First-principles data

compound & symmetry & theory & result \\
\hline
SnCuY$_{2}$ & P4/mmm & r2SCAN & calculated band gap 0.00 eV \\
Al$_{2}$Cs$_{2}$As$_{2}$S & C2/m & B3LYP & volume 31.4 Å³/atom \\